The (110) surface of WVO4 (I41md) (9.4 Å film) was studied in DFT (PBEsol), where its work function φ equals 5.20 eV.

The (010) surface of GdRu2B2 (Fddd) (6.7 Å film) was studied in DFT (PBEsol), where its work function φ equals 4.25 eV.